| Formula | Symmetry | Method | Density of states within about 0.2 eV of the Fermi level [states/eV per atom] |
|---|---|---|---|
| LaYNi4Si4 | Cmmm | r2SCAN | 0.655 |